First-principles data

crystal, space group, case, functional, result
orthorhombic Zn2MgSe2Te, "Imm2, #44", -, PET-OMat-S (machine-learned potential), E_f -0.76 eV/atom
pyrochlore Lu2Ti2O7, Fd-3m, at 6 GPa, HSEsol, theoretical band gap Eg 4.28 eV